| compound | system | theory | result |
|---|---|---|---|
| second transition state in the aqueous cleavage of the Ge-O bond of Ge(OH)3-OSi(OH)3 (a cluster model of SiGe's oxide) by H2O2 (keeping its O-O bond) | 3 further explicit waters, etchant at 1 mol/L, associative path; at this point: H transfer | ωB97M-V/SMD//B3LYP-D4 | WBI of the Ge–O bond to the leaving group 0.43; IAO net charge q(Ge) of the central atom 1.73 e; leaving-oxygen IAO charge -0.90 e |
| first intermediate in the aqueous cleavage of the Ge-O bond of Ge(OH)3-OGe(OH)3 (a cluster model of GeO2) by H2O2 (keeping its O-O bond) | 3 further explicit waters, etchant at 1 mol/L, associative path; at this point: adduct | ωB97M-V/SMD//B3LYP-D4 | WBI of the Ge–O bond to the leaving group 0.65; IAO net charge q(Ge) of the central atom 1.70 e; leaving-oxygen IAO charge -0.94 e |
| the first transition state in the aqueous cleavage of the Ge-O bond of Ge(OGeH3)(OH)2-OGeH3 (a cluster model of GeO2) by F⁻ | 3 further explicit waters, etchant at 1 mol/L, associative path; at this point: Ge-F forms | ωB97M-V/SMD//B3LYP-D4 | WBI of the Ge–O bond to the leaving group 0.78; IAO net charge q(Ge) of the central atom 1.73 e; leaving-oxygen IAO charge -0.94 e; Ge-F Wiberg bond order (forming bond) 0.11 |
| fifth transition state in the aqueous cleavage of the Ge-O bond of GeF3-OGe(OH)3 (a cluster model of GeO2) by HCl | 3 further explicit waters, etchant at 1 mol/L, its parts already together, associative path; at this point: Ge-O breaks | ωB97M-V/SMD//B3LYP-D4 | WBI of the Ge–O bond to the leaving group 0.07; IAO net charge q(Ge) of the central atom 1.69 e; leaving-oxygen IAO charge -0.84 e |